DFT results

Formula & Symmetry & lab value & Theory & Remark & Formation energy from the elements [eV per atom] \\
\hline
Al7P5Sb2 & R3m, No. 160 & - & MS0 & doubtful: it includes the strain energy of another functional's geometry & -0.58 \\
Ti8CuRuRh2 & I4/mmm, No. 139 & - & HSE06 & - & -0.56 \\
La3CuN3 & P4/mmm, No. 123 & - & HSE06 & doubtful: it includes the strain energy of another functional's geometry & -1.15 \\
MnSe2 & P63/mmc, No. 194 & MnSe2 (Pa-3): formation enthalpy = -180.5 kJ/mol (298 K) & HSE06 & not the ground state; doubtful: it includes the strain energy of another functional's geometry & -0.39 \\
Cu3Ge & Pm-3m, No. 221 & - & PBEsol & - & -0.01 \\
RbNaAuBi & Ama2, No. 40 & - & r²SCAN & - & -0.44 \\
Li6Br2ICl3 & P1, No. 1 & - & r2SCAN+D3(BJ) & doubtful: it includes the strain energy of another functional's geometry & -1.95 \\
CdAs2 & P-3m1 & CdAs2 (tetragonal, I4122): formation enthalpy = -17.5 kJ/mol (298 K) & PBEsol & - & 0.08 \\
Nb2V2CN3 & Pm, No. 6 & - & HSE06 & doubtful: it includes the strain energy of another functional's geometry & -0.92 \\
tetragonal Heusler Rh2CoSb & - & - & r²SCAN & - & -0.25 \\
ordered Hf0.5Ti0.5Se0.75S1.25 & P1, No. 1 & - & r2SCAN+rVV10 & - & -1.61 \\
BaPdAgIn & R3m, No. 160 & - & r²SCAN & - & -0.51 \\
CaTaNO2 & P4mm, No. 99 & - & HSE06 & - & -2.44 \\
CaYCuS3 & C2/m & - & PBEsol & - & -1.66 \\
In5AlP6 & Pmm2, No. 25 & - & PBEsol & - & -0.26 \\
Ti4CN3 & Cmmm, No. 65 & - & vdW-DF3-opt1 & doubtful: it includes the strain energy of another functional's geometry & -1.79 \\
Mg6PtGa2 & P-62m, No. 189 & - & PBEsol & - & -0.34 \\
TiHf2O6 & P-31m, No. 162 & - & r²SCAN & - & -3.42 \\
HfWO4 & I41md & - & HSE06 & - & -2.56 \\
ZnHfN2 & I41/amd, No. 141 & - & r²SCAN & - & -1.19 \\
FrTlInCl3 & Cmmm, No. 65 & - & optB88-vdW & doubtful: it includes the strain energy of another functional's geometry & -1.41 \\
Ca2PdAu & Fm-3m, No. 225 & - & r²SCAN & - & -0.75 \\
CaPtSn & P4/nmm, No. 129 & - & MACE-MPA-0 (machine-learned potential) & - & -0.77 \\
HgF2 & Pnma, No. 62 & HgF2 (fluorite (C1), Fm-3m): formation enthalpy = -422.6 kJ/mol, or -1.46 eV/atom (298.15 K) & r2SCAN+SOC & - & -1.59 \\